Computed values

According to rev-vdW-DF2//r²SCAN+rVV10, adsorbed N2O on fluorinated monoclinic-phase HfO2(001) with a bridging F density of 7.6 nm⁻² (undissociated, 0.95 molecules/nm²) (remark: not checked against measurements; one of several forms of this termination; the surface is metastable, as it has a lower form) has an adsorption energy (negative if bound) of -0.43 eV. At the r²SCAN+rVV10 level, HCOOH on a Si(100)-(2×1) slab whose dimer atoms each carry one H (undissociated, 0.85 molecules/nm²) (remark: not checked against measurements; at best metastable, as a reacted form is lower in r2SCAN+rVV10) shows an adsorption energy (negative if bound) of -0.31 eV. At the rev-vdW-DF2//r²SCAN+rVV10 level, SiH2I2 adsorbed on β-Si3N4(0001) with 6.0 NH2 and 6.0 NH per nm² (coverage 0.67 per nm², intact) (remark: not checked against measurements) shows an adsorption energy (negative if bound) of -0.55 eV. According to HSE06-D3//r²SCAN+rVV10, atomic Cl adsorbed on hydroxylated α-Al2O3(0001), with 5.1 terminal OH and 5.1 bridging OH per nm² (adsorbate surface density 0.73 × 10¹⁸ m⁻²) (remark: not checked against measurements) has an adsorption energy (negative if bound) of -0.83 eV and an adsorption energy (against half a free Cl2 molecule) of 0.49 eV. According to r²SCAN+rVV10//rev-vdW-DF2, the Al(CH3)Cl2/W(110) adsorption system (remark: the same calculation in rev-vdW-DF2 missed its lab check; some starts fell apart, so it may be short-lived) has an adsorption energy (negative if bound) of -2.67 eV and a formation energy (against Al(s), CH4(g), HCl(g) and H2(g)) of -4.22 eV. According to RPBE-D3//r²SCAN+rVV10, GaMe3 adsorbed on α-cristobalite SiO2(101) with 4.9 Si-CH3 per nm² (undissociated, 0.61 molecules/nm²) (remark: not checked against measurements) has an adsorption energy (negative if bound) of -0.46 eV. At the RPBE-D3//r²SCAN+rVV10 level, HfCl4 adsorbed on zinc-blende ZnS(110), with one H2S for each top Zn, a third of them split into SH and H (undissociated, 0.82 molecules/nm²) (remark: not checked against measurements; at best metastable, as a reacted form is lower in r2SCAN+rVV10) shows an adsorption energy (negative if bound) of -0.75 eV. At the HSE06-D3//r²SCAN+rVV10 level, Pt(MeCp)Me3 adsorbed on hydroxylated monoclinic ZrO2(-111), with 4.5 bridging OH per nm² (undissociated, 0.75 molecules/nm²) (remark: not checked against measurements) shows an adsorption energy (negative if bound) of -1.10 eV. According to rev-vdW-DF2, MoO2Cl2 adsorbed on the clean Mo(110) surface (undissociated, 0.89 molecules/nm²) (remark: the same calculation in r2SCAN+rVV10 missed its lab check; partly dissociated, with a bond stretched by over 18%; at best metastable, as a reacted form is lower in r2SCAN+rVV10) has an adsorption energy (negative if bound) of -4.55 eV. According to r²SCAN+rVV10, tricarbonyl(2,3-dimethylbutadiene)ruthenium adsorbed on bare Ru(0001) (undissociated, 0.99 molecules/nm²) (remark: this method missed its lab check; at best metastable, as a reacted form is lower in r2SCAN+rVV10) has an adsorption energy (negative if bound) of -4.14 eV. At the rev-vdW-DF2 level, OH adsorbed on Ir(111), with a quarter layer of O in fcc hollows (2×2) (coverage 0.98 per nm², intact) (remark: not checked against measurements) shows an adsorption energy (negative if bound) of -2.91 eV. At the rev-vdW-DF2//r²SCAN+rVV10 level, HBr on free-standing monolayer MoS2 with 1/16 of the top-layer S atoms removed (undissociated, 0.72 molecules/nm²) (remark: not checked against measurements) shows an adsorption energy (negative if bound) of -0.26 eV. At the RPBE//rev-vdW-DF2 level, Zn(C2H5)2 adsorbed on Rh(111) with an Cl precoverage of 6.0 nm⁻² (surface cell area 1.01 nm²) (remark: the same calculation in rev-vdW-DF2 missed its lab check on clean surfaces) shows an adsorption energy (negative if bound) of 0.50 eV. At the r²SCAN+rVV10 level, O3 adsorbed on TiN(111) whose next N layer is made up entirely of O, with one H per three O, attached to O (undissociated, 1.08 molecules/nm²) (remark: not checked against measurements; an idealized termination; at best metastable, as a reacted form is lower in r2SCAN+rVV10; a bond of the surface opens) shows an adsorption energy (negative if bound) of -3.77 eV. According to r²SCAN+rVV10//rev-vdW-DF2, cyclo[C(CH3)CH2CH2CH2CH] on Si-terminated PtSi(011) (axes b < a < c) (remark: the same calculation in rev-vdW-DF2 missed its lab check) has an adsorption energy (negative if bound) of -2.10 eV and a formation energy (against CH4(g) and H2(g)) of 3.84 eV. At the RPA@PBEsol//r²SCAN+rVV10 level, HfCl4 on bare, buckled-dimer Si0.5Ge0.5(100) with p(2×2) periodicity (undissociated, 0.82 molecules/nm²) (remark: not checked against measurements; one random arrangement of the alloy) shows an adsorption energy (negative if bound) of -1.35 eV. According to r²SCAN+rVV10, H2S adsorbed on hydroxylated β-Ga2O3(010) with 5.8 terminal OH and 5.8 bridging OH per nm² (undissociated, 0.73 molecules/nm²) (remark: not checked against measurements) has an adsorption energy (negative if bound) of -0.62 eV. At the r²SCAN+rVV10 level, NH adsorbed on bare anatase TiO2(101) (coverage 0.86 per nm², intact) (remark: not checked against measurements; a bond of the surface opens) shows an adsorption energy (negative if bound) of -1.84 eV.